First-principles data

We ran r2SCAN meta-GGA on Bi6AsO12 (R-3) and found that its E_f is -1.20 eV/atom. When C17H15FO3S (P-1) is calculated with r2SCAN+rVV10, the E_f is -0.21 eV/atom. We ran r2SCAN meta-GGA on MgNbZn2 (P4/mmm) and found that its E_f is -0.10 eV/atom. When CsMgI3 (cesium magnesium iodide) (P63/mmc) is calculated with r2SCAN+rVV10, the E_f is -1.48 eV/atom. When Sr2PdSb3 (Pmm2) is calculated with r2SCAN+rVV10, the E_f is -0.82 eV/atom. When BaNiHfS3 (Cmcm) is calculated with r2SCAN meta-GGA, the E_f is -1.73 eV/atom. When MgZrSb (P4/nmm) is calculated with r2SCAN meta-GGA, the E_f is -0.64 eV/atom. When Ti4C2AsSe (P-6m2) is calculated with r2SCAN meta-GGA, the E_f is -1.11 eV/atom. When LaAu4Sb (F-43m) is calculated with r2SCAN meta-GGA, the E_f is -0.49 eV/atom. We ran r2SCAN meta-GGA on Sc3CuZn3Si2 (P-62m) and found that its E_f is -0.62 eV/atom. When ordered NaI0.25Cl0.75 (P2/c) is calculated with r2SCAN+rVV10, the E_f is -1.95 eV/atom. We ran r2SCAN meta-GGA on PdGeSe (Pca21) and found that its E_f is -0.44 eV/atom. When Ag3CuF7 (Cc) is calculated with r2SCAN+U, the E_f is -1.42 eV/atom. We ran r2SCAN meta-GGA on LaY2In2 (P-1) and found that its E_f is -0.47 eV/atom. We ran r2SCAN meta-GGA on BaPt2Zn3 (Cmcm) and found that its E_f is -0.66 eV/atom. When Mg2MoCo5B2 (P4/mbm) is calculated with r2SCAN meta-GGA, the E_f is -0.05 eV/atom.